r²SCAN predicts that an added fluorine atom in amorphous Mo2C (multi-cell average, minimum-energy site) (remark: a most stable site has a host atom moved to another place, and a lower one may have been missed; a learned potential made the glass) has a distance from F to the nearest host atom of 2.16 Å and a coordination number of F of 3.7. PBEsol + Boltzmann transport with a constant mean free path predicts that cubic Laves phase YRh2 (r2SCAN-relaxed structure) (remark: not checked against measurements) has an orbital magnetoresistance with the field perpendicular to the current (three-axis average, field × mean free path = 100 T nm) of 2.7 %, an orbital magnetoresistance with the field perpendicular to the current (three-axis average, field × mean free path = 1000 T nm) of 65 %, a longitudinal orbital magnetoresistance Δρ/ρ at Bℓ = 100 T nm, averaged over three axes of 0.78 % and a longitudinal orbital magnetoresistance Δρ/ρ at Bℓ = 1000 T nm, averaged over three axes of 13 %. transition-state theory on rev-vdW-DF2//r²SCAN+rVV10 gives MoF6 adsorbed on F-terminated amorphous HfO2 (6.7 F nm⁻²) (lateral cell area 1.19 nm², under 10 Pa of gas) (remark: not checked against measurements; includes a rearrangement of the surface; one patch of a glass that a learned potential made; the slab has a lower form) a log₁₀ of the equilibrium fractional surface coverage of the undissociated molecule at 250 °C, reactions excluded of -4.7. scalar-relativistic LDA gives a free pair of neutral manganese and bromine atoms (lowest-energy electronic solution found, vs. two non-interacting atoms) (remark: not checked against measurements) an interaction potential at an internuclear distance of 2 Å of -3.210 eV. r²SCAN+rVV10 predicts that an unsupported ultrathin film of rutile-phase SnO2 (P42/mnm) consisting of 3 cation planes parallel to (100) (clean surface) (remark: not checked against measurements) has an in-plane surface stress τ in the direction of the 3.20 Å cell vector (positive in tension) of 4.78 N/m, a τ_⊥ (surface stress normal to the 3.20 Å cell edge, tension positive) of -0.32 N/m and an absolute in-plane shear surface stress parallel to the 3.20 Å cell edge of 0.00 N/m. ωB97M-V/SMD//B3LYP-D4 gives the aqueous cleavage of the Si-Si bond of SiF2-Si on an edge of a ten-atom cage cut from silicon and capped with H, as on a (100) face (a cluster model of silicon) by HF2⁻ (3 further explicit waters, etchant at 1 mol/L, associative path) (remark: this method missed its lab check) a ΔE_elec of the reactant complex vs. separated reactants of -39.2 kJ mol⁻¹, a ΔE_elec of TS1 (Si-F formation) vs. separated reactants of -41.8 kJ mol⁻¹, an electronic energy of formation of the first intermediate (adduct) from the isolated reactants of -69.8 kJ mol⁻¹, an E_el(INT2, bond cleaved, new group on the center) − E_el(separated reactants) of -25.2 kJ mol⁻¹, an electronic energy of the third transition state (hydrogen transfer) with respect to the separated reactants of -11.0 kJ mol⁻¹ and a ΔE_el(separated reactants → product complex) of -185.4 kJ mol⁻¹. HSE06 predicts that the (v_{O} + v_{O}) complex in alpha-quartz SiO2 in P3221 (charge -1, spin 1/2, about C2 symmetry, nucleus: O with 2 Si at 1.60 to 1.68 Å, 3.83 Å from the atom with the most spin, mean of 2 alike) has a site-projected net spin of p character (PAW sphere) of 0.030 electrons. PBE0-D3(BJ)//ωB97X-D3(BJ) gives the reaction Ti(NH2)4(g) + e⁻ → Ti(NH2)3⁺(g) + NH2⁻(g) + e⁻ (remark: not checked against measurements) a thermochemical threshold at 0 K of 9.35 eV. harmonic transition-state theory on RPBE//rev-vdW-DF2 predicts that Ta(NH3)I* → Ta(NH3)* + I* on the N-terminated ε-TaN(10-11) surface has a 200 °C forward rate constant, log10(k/s⁻¹) of 8.8, a 300 °C forward rate constant, log10(k/s⁻¹) of 9.5, a 400 °C forward rate constant, log10(k/s⁻¹) of 9.9 and a lg(k_rev/s⁻¹) at 300 °C, site-normalised, unit coverages of 9.9. HSE06 predicts that Rh_{i} in Si (charge 0, spin 1/2, about C2v symmetry, nucleus: Si with 4 Si at 2.36 Å, 6.05 Å from the atom with the most spin, mean of 4 alike) (remark: sensitive to the k-mesh) has a ∫(ρ↑ − ρ↓) dV over the atom's Voronoi cell of 0.005 electrons and a site-projected net spin of p character (PAW sphere) of 0.002 electrons. one-shot HSE06 on r²SCAN+rVV10 orbitals and geometries predicts that a free-standing (001) film of 4 cation layers cut from polar orthorhombic (Pca21) Hf0.5Zr0.5O2 (polar axis c, Hf and Zr in alternate planes, with 2 H2O taken up on each face per 26 Å² cell, faces named by its polarization as cut) (remark: the same calculation in r2SCAN+rVV10 missed its lab check; the film left that phase as it relaxed, and what it became depends on the search; rough, as the bare film leaves this phase) has an E_ads per H2O on the clean slab (negative if exothermic) of -1.221 eV. RPBE predicts that the Σ27 (115)[1-10] symmetric tilt grain boundary in fluorite NiSi2 (remark: not checked against measurements) has a γ_GB of 0.595 J/m^2. GGA-PBEsol gives randomly distributed Co vacancies in cubic CoAl in Pm-3m (concentration 6% on the cobalt sublattice, 2.8 per 100 sites overall) a typical Co–Co nearest-neighbor distance of 2.79 Å, a typical interatomic distance from cobalt to the closest aluminum atom of 2.43 Å and a typical Al–Al nearest-neighbor distance of 2.80 Å. r²SCAN predicts that the (H_{i} + H_{i}) complex in rutile (TiO2) (charge state +2) (remark: such values missed their lab check, which had only other elements) has a Ti 2p binding energy shift relative to defect-free bulk in the initial-state approximation (single atom 1.8 Å from the defect centre) of -0.20 eV, a Ti 2p binding energy shift relative to defect-free bulk in the initial-state approximation (single atom 2.2 Å from the defect centre) of -0.19 eV and a Ti 2p binding energy shift relative to defect-free bulk in the initial-state approximation (single atom 2.7 Å from the defect centre) of -0.02 eV. r²SCAN + T-matrix and Boltzmann transport predicts that Br_{O} in α-Al2O3 (direction-averaged, q = +1, n_def = 1e20 cm⁻³, carrier-phonon scattering not included) (remark: this method missed its lab check on dopants that give free carriers) has a κ_L (300 K, defect mass perturbation only) of 32.4 W/(m·K). harmonic transition-state theory on RPBE//rev-vdW-DF2 gives splitting of Ru(C2H5)(CO)2* into co-products Ru(CO)2* and C2H5* on the (10-15) face of ruthenium a 200 °C forward rate constant, log10(k/s⁻¹) of 13.0, a 300 °C forward rate constant, log10(k/s⁻¹) of 13.1, a 400 °C forward rate constant, log10(k/s⁻¹) of 13.1 and a lg(k_rev/s⁻¹) at 300 °C, site-normalised, unit coverages of 9.1. PBEsol on HSE06 geometries predicts that v_{Al} in AlN (charge -1, spin 1, about Cs symmetry, nucleus: N with 3 Al at 1.87 to 1.89 Å, with the most spin, mean of 2 alike) has an isotropic ¹⁴N hfcc of 9.84 MHz, a nitrogen-14 anisotropic hyperfine parameter (A∥ − a)/2 of 13.9 MHz, an e²Qq/h (¹⁴N) of 3.85 MHz and a ∫(ρ↑ − ρ↓) dV over the atom's Voronoi cell of 0.615 electrons. r²SCAN gives interstitial O in Ta in Im-3m (most stable site, O next to 6 Ta) a minimum O-Ta distance of 2.03 Å and a distance from O to the nearest ideal Ta lattice site of 1.65 Å. B2GP-PLYP-D3(BJ)//ωB97X-D3(BJ) predicts that the Fe(CO)⁺ + NO + 2e⁻ channel in electron ionization of gas-phase Fe(CO)(NO) (remark: not checked against measurements) has a thermochemical threshold at 0 K of 8.12 eV. optB86b-vdW on r²SCAN geometries predicts that interstitial Cu in Ta2C in P-3m1 (remark: not checked against measurements) has a dissolution energy of Cu, referenced to bulk Cu of 4.10 eV. r²SCAN-D4//PBE0-D3(BJ) predicts that the gas-phase reaction Zr(NH2)(NMe2)3 → Zr(NMe2)3 + NH2 (remark: not checked against measurements) has a bond dissociation energy at 298 K (as an enthalpy) of 395.2 kJ mol⁻¹. LAK on r²SCAN geometries gives an O atom (bonded to 1 In, 1 Ga and 1 Zn at 1.87 to 2.07 Å) in amorphous oxide with a metal composition of In:Ga:Zn = 1:3:2 (non-defective cell, melt-quench realization 2) (remark: such values missed their lab check; a learned potential made the glass) a ¹⁷O quadrupole coupling constant (C_Q) of 2.50 MHz. r²SCAN gives silver impurity atoms dissolved in cubic Al3Sc in Pm-3m (chemical-potential range limited by precipitation of the pure elements or by vacancies forming spontaneously, without other compounds as competing phases) (remark: this method missed its lab check) an Al-rich equilibrium activation enthalpy of diffusion via V_Al, with its most stable site as the zero of energy of 2.68 eV and an equilibrium activation energy for diffusion by the Al vacancy mechanism, relative to its most stable site (Sc-rich limit) of 2.03 eV. r²SCAN-D4//ωB97X-D3(BJ) gives the gas-phase oxidative addition NbCp(CO)3 + Si2H6 → Nb(SiH3)2Cp(CO)3 (remark: the same calculation in ωB97M-V missed its lab check on transition metals' reaction enthalpies) a 298 K reaction enthalpy of -115.9 kJ mol⁻¹.